Calculated properties

| Formula | Symmetry | System | Theory | Remark | Result |
|---|---|---|---|---|---|
| triclinic BaY2Si2O7F2 | P-1, triclinic | La_Ba | r2SCAN with HSE06 band edges | - | unpaired-spin count for q = +1 0.00; unpaired-spin count for q = 0 1; unpaired-spin count for q = -1 0.00; unpaired-spin count for q = -2 1; unpaired-spin count for q = -3 0.00 |
| tetragonal Ag2BeSnS4 | I-4, tetragonal | V_Sn | r2SCAN with HSE06 band edges | further charges may be stable | unpaired-spin count for q = +2 0.00; unpaired-spin count for q = +1 1; unpaired-spin count for q = -1 1; unpaired-spin count for q = -2 0.00 |
| tetragonal Ba2InO3F | P4/nmm, tetragonal | O_F | r2SCAN with HSE06 band edges | further charges may be stable | unpaired-spin count for q = 0 1; unpaired-spin count for q = -1 0.00 |
| monoclinic Ba2Ca(BO3)2 | C2/m, monoclinic | Be_B | r2SCAN with HSE06 band edges | further charges may be stable | unpaired-spin count for q = 0 1; unpaired-spin count for q = -1 0.00 |
| SiSe2 | P21/c | As on Se's site, site 4e at 0.42 0.17 0.4 | r2SCAN+rVV10 with HSE06 band edges | - | unpaired-spin count for q = +1 0.00; unpaired-spin count for q = 0 1; unpaired-spin count for q = -1 0.00 |
| monoclinic ordered Hf0.5Ti0.5O2 | P2/c, monoclinic | Al_Ti | r2SCAN with HSE06 band edges | - | unpaired-spin count for q = +1 0.00; unpaired-spin count for q = 0 1; unpaired-spin count for q = -1 0.00 |
| orthorhombic TeO2 | Fdd2, orthorhombic | C_O | r2SCAN with HSE06 band edges | - | unpaired-spin count for q = +4 0.00; unpaired-spin count for q = +3 1; unpaired-spin count for q = +2 0.00; unpaired-spin count for q = 0 0.00; unpaired-spin count for q = -2 0.00 |
| orthorhombic Sr2ZnO3 | Pnma, orthorhombic | V_O, Wyck. 4c, x/a = 0.17, y/b = 0.25, z/c = 0.77 | r2SCAN with HSE06 band edges | further charges may be stable | unpaired-spin count for q = +2 0.00; unpaired-spin count for q = +1 1; unpaired-spin count for q = 0 0.00 |
| Lu3B5O12 | Pmna | N on O's site, site 4g at 0.25 0.66 0.25 | r2SCAN with HSE06 band edges | further charges may be stable | unpaired-spin count for q = 0 1; unpaired-spin count for q = -1 0.00 |
| α-BeI2 | Ibam, orthorhombic | V_I | r2SCAN+rVV10 with HSE06 band edges | - | unpaired-spin count for q = +1 0.00; unpaired-spin count for q = 0 1; unpaired-spin count for q = -1 0.00 |
| orthorhombic Sr2Bi2O7 | Imma, orthorhombic | Sn_Bi, Wyck. 4d, x/a = 0.25, y/b = 0.25, z/c = 0.75 | r2SCAN with HSE06 band edges | - | unpaired-spin count for q = +1 0.00; unpaired-spin count for q = 0 1; unpaired-spin count for q = -1 0.00 |
| triclinic Li8Nb2O9 | P-1, triclinic | O_i | r2SCAN with HSE06 band edges | - | unpaired-spin count for q = +2 0.00; unpaired-spin count for q = +1 1; unpaired-spin count for q = 0 0.00; unpaired-spin count for q = -1 1; unpaired-spin count for q = -2 0.00 |
| triclinic CuZn3InS5 | P1, triclinic | Zn_Cu, Wyck. 1a, frac. coords. 0.5 0.87 0.4 | r2SCAN with HSE06 band edges | further charges may be stable | unpaired-spin count for q = +1 0.00; unpaired-spin count for q = 0 1 |
| chalcopyrite AgGaS2 | - | Ag_Ga | r2SCAN with HSE06 band edges | further charges may be stable | unpaired-spin count for q = 0 2; unpaired-spin count for q = -1 1; unpaired-spin count for q = -2 0.00 |
| ZnRhF5 | C2/c | In on Zn's site | r2SCAN with HSE06 band edges | further charges may be stable | unpaired-spin count for q = +1 0.00; unpaired-spin count for q = 0 1 |
| Cd2SnGeP4 | I-4 | Cd vacancy, site 2c at 0 0.5 0.25 | r2SCAN with HSE06 band edges | further charges may be stable | unpaired-spin count for q = +2 0.00; unpaired-spin count for q = +1 1; unpaired-spin count for q = -2 0.00 |
| orthorhombic Cd3TeS2 | Fdd2, orthorhombic | S_i | r2SCAN+rVV10 with HSE06 band edges | - | unpaired-spin count for q = +2 0.00; unpaired-spin count for q = +1 1; unpaired-spin count for q = 0 0.00 |
| triclinic BaAl2(P2O7)2 | P-1, triclinic | C_O, crystallographic site 2i, (x, y, z) = (0.23, 0.64, 0.98) | r2SCAN with HSE06 band edges | - | unpaired-spin count for q = +2 0.00; unpaired-spin count for q = +1 1; unpaired-spin count for q = 0 0.00; unpaired-spin count for q = -1 1; unpaired-spin count for q = -2 0.00 |
| weberite-type Y3TaO7 | C2221, orthorhombic | Y_Ta | r2SCAN with HSE06 band edges | - | unpaired-spin count for q = 0 0.00; unpaired-spin count for q = -1 1; unpaired-spin count for q = -2 0.00 |
| trigonal ordered Mg0.5Zn0.5O | P3m1, trigonal | N_O, Wyck. 1a, frac. coords. 0 0 0.61 | r2SCAN with HSE06 band edges | - | unpaired-spin count for q = +1 2; unpaired-spin count for q = 0 1; unpaired-spin count for q = -1 0.00 |
| orthorhombic PbB4O7 | Pmn21, orthorhombic | Be_B, 4b site (0.25, 0.82, 0.97) | r2SCAN with HSE06 band edges | further charges may be stable | unpaired-spin count for q = 0 1; unpaired-spin count for q = -1 0.00 |
| orthorhombic Ca2Al2Sn2O9 | Pbcn, orthorhombic | La_Ca | r2SCAN with HSE06 band edges | further charges may be stable | unpaired-spin count for q = +1 0.00; unpaired-spin count for q = 0 1 |
| monoclinic C12H10CdN2O8 | P2/c, monoclinic | V_N | r2SCAN+rVV10 with HSE06 band edges | Its formation energy is below zero at every Fermi level, so either the crystal takes up this defect in bulk, or a competing phase that would limit it isn't listed | unpaired-spin count for q = +1 0.00; unpaired-spin count for q = 0 1; unpaired-spin count for q = -1 0.00 |
| La3AgO6 | P2/m | interstitial La | r2SCAN with HSE06 band edges | further charges may be stable | unpaired-spin count for q = +3 0.00; unpaired-spin count for q = +2 1; unpaired-spin count for q = +1 0.00 |